First-principles data

crystal & symmetry & theory & MLIP-predicted lowest ω_opt(Γ) (< 0 if imaginary) [cm^-1] & ML-potential frequency of the top Gamma-point phonon excluding the LO shift [cm^-1] & minimum phonon frequency over cell-doubling q-points with a machine-learned interatomic potential (negative values denote imaginary frequencies) [cm^-1] & wavenumber of the largest imaginary mode from a machine-learned force field (written as negative, 0 if absent) [cm^-1] & MLIP maximum phonon frequency [cm^-1] & mean phonon frequency ⟨ω⟩ (MLIP) [cm^-1] \\
\hline
ordered PtCd₀.₅Zn₀.₅ & P4/mmm, no. 123 & PET-MAD, harmonic, on a structure that the potential relaxed and DFT didn't & 75 & 215 & 42 & 0 & 219 & 125 \\